Computed values

HSE06@PBE predicts that ordered Hg0.25Cd0.75S in P3m1, trigonal (with the lattice vectors of HgZn3S4) has a computed minimum vertical band gap of 1.799 eV.